Computed values

Sc2In3AlN6 in C2/m by HSE06 -> computed smallest direct gap 3.397 eV
Gd3C in Immm by PBEsol -> volume 25.1 Å³ per atom
SrSnS2 in Cm by MN15-L -> hole mass (harmonic mean over directions) 0.148 m_e
MoTa2V3C3 in P3m1 by LDA -> density of states within about 0.2 eV of the Fermi level 0.453 states/eV per atom